DFT results

* Ti6PdSn [Pm-3]: HSE06 (remark: without LO-TO splitting) highest-frequency Γ mode without LO–TO splitting 349 cm-1
* LiTe2S [Cm]: PBEsol DOS within ~0.2 eV of EF 0.324 states/eV per atom, Fermi velocity averaged over the Fermi surface 4.090 10⁵ m/s, intraband plasma frequency ωp (isotropic average) 2.510 eV, direction-averaged ρλ 36.67 10⁻¹⁶ Ω m²